DFT results

| formula | theory | C···I separation in the product after cleavage of this bond [angstrom] | Mayer bond order of the broken C-I bond in the product | d(Ru–C) of the new bond in the product [angstrom] | Ru–C Mayer bond order in the product (new bond) | d(Ru–I) of the new bond in the product [angstrom] | Ru–I Mayer bond order in the product (new bond) |
|---|---|---|---|---|---|---|---|
| the gas-phase oxidative addition Ru(CH3)Cp(CO) + CH3CH2I → Ru(C2H5)(CH3)CpI(CO) | ωB97X-D3(BJ) | 3.10 | 0.03 | 2.19 | 0.83 | 2.67 | 0.89 |